According to r2SCAN, SrGa2As2O7 (space group R32) has a magnetic moment of 0.00 Bohr magnetons per atom.